{"compound": "monoclinic HfO2", "space_group": "P21/c", "system": "interstitial Rh, charge 0, spin 1/2, about C1 symmetry, nucleus: Rh with 5 O at 2.11 to 2.44 Å and 2 Hf at 2.46 to 2.52 Å, part of the defect and with the most spin", "method": "DD-PBE0 on HSE06 geometries", "remark": "this charge is never the stable one", "net spin within the atom's Voronoi cell [electrons]": 0.788}
{"compound": "HfZrO4", "space_group": "Pc", "system": "La on Hf's site next to La on Zr's site, polar orthorhombic phase, Hf and Zr in alternate (001) planes, charge -1, spin 1/2, about C1 symmetry, nucleus: Hf with 7 O at 1.99 to 2.23 Å, 2.21 Å from the atom with the most spin", "method": "HSE06", "remark": "this charge is never the stable one; the defect's images may have set the spin's place", "net spin within the atom's Voronoi cell [electrons]": -0.018, "s-orbital spin population in the atom's PAW sphere [electrons]": -0.001, "p contribution to the site's PAW-sphere spin magnetisation [electrons]": -0.001, "d-orbital spin population in the atom's PAW sphere [electrons]": -0.018}